Within r2SCAN+rVV10, Rb2PuCl5 (Pnma) is found to have a bulk/shear modulus ratio of 1.86, a longitudinal wave speed c_L of 3.01 km s⁻¹, a sound velocity v_T (shear mode) of 1.68 km s⁻¹, an average acoustic velocity of 1.87 km s⁻¹, a Debye temperature of 181 K and a κ_L,min of 0.38 W/mK.
BaSr2CaAg (P4/mmm) was studied in r²SCAN, where its on-site magnetic moment m_Ba equals 0.10 Bohr magnetons.